Task: estimate the TASK result for a Se vacancy with added Cl near the interface of amorphous HfO2 on monolayer WSe2 (1.6 Å into the monolayer WSe2 from interface 1) (remark: one site in one model; shallow levels aren't counted; its depth differs with its charge).
Answer: stable charge state with the Fermi level at the VBM of monolayer WSe2 1 e and charge state with the lowest formation energy for EF at the CBM of ML WSe2 -2 e